Calculated properties

Compound, Space group, Method, Result, experiment
K₂SeS₄, "C2/m, monoclinic", r2SCAN+rVV10, density ρ 2.71 g/cm^3; signed distance to the hull of all other phases (positive above) 10 meV atom⁻¹; cohesive energy 3.11 eV per atom, -
BaBi2Sb, P4/mmm, r2SCAN+rVV10, density ρ 8.68 g/cm^3; signed distance to the hull of all other phases (positive above) 98 meV atom⁻¹; cohesive energy 3.08 eV per atom; DOS at the Fermi level 0.50 per eV per atom, -
Sr2InN, Cmcm, PBEsol, density ρ 5.01 g/cm^3; DOS at the Fermi level 0.40 per eV per atom, -
BaPdAs₂, "Cmcm, orthorhombic", r2SCAN+rVV10, density ρ 6.24 g/cm^3; signed distance to the hull of all other phases (positive above) -22 meV atom⁻¹; cohesive energy 4.14 eV per atom, -
Ta4SiP, P4/mcc, r2SCAN, density ρ 13.79 g/cm^3; signed distance to the hull of all other phases (positive above) 71 meV atom⁻¹; cohesive energy 7.29 eV per atom; DOS at the Fermi level 0.59 per eV per atom, -
K₂NbSbO₆, "I4/mmm, tetragonal", r2SCAN, density ρ 5.13 g/cm^3; signed distance to the hull of all other phases (positive above) 22 meV atom⁻¹; cohesive energy 5.03 eV per atom, -
Li₄TlTe₃, "P4/mmm, tetragonal", r2SCAN, density ρ 4.89 g/cm^3; signed distance to the hull of all other phases (positive above) 86 meV atom⁻¹; cohesive energy 2.78 eV per atom, -
Na₄Ga₇N₆, "P3m1, trigonal", r2SCAN, density ρ 4.12 g/cm^3; cohesive energy 3.50 eV per atom; DOS at the Fermi level 0.168 per eV per atom, -
Li₂Pt₃Al₆, "P-3m1, trigonal", r2SCAN, density ρ 7.78 g/cm^3; signed distance to the hull of all other phases (positive above) -1 meV atom⁻¹; cohesive energy 4.72 eV per atom; DOS at the Fermi level 0.27 per eV per atom, -
CuAu-type LiBi, -, r2SCAN, density ρ 7.50 g/cm^3; signed distance to the hull of all other phases (positive above) 17 meV atom⁻¹; cohesive energy 2.33 eV per atom; DOS at the Fermi level 0.31 per eV per atom, "density 7.43 g/cm³ (tetragonal, X-ray)"
TaMoTc₂, "Fm-3m, cubic", r2SCAN, density ρ 12.69 g/cm^3; signed distance to the hull of all other phases (positive above) 62 meV atom⁻¹; cohesive energy 6.76 eV per atom; DOS at the Fermi level 0.67 per eV per atom, -
Ba2CaHg, P4/mmm, r2SCAN, density ρ 4.73 g/cm^3; signed distance to the hull of all other phases (positive above) 26 meV atom⁻¹; cohesive energy 1.96 eV per atom; DOS at the Fermi level 1.00 per eV per atom, -